First-principles data

crystal	symmetry	theory	calculated VBM–CBM gap [eV]
FeSc3O6	No. 33	HSE06	4.5
Mn2PdAl	No. 139	r2SCAN	0.0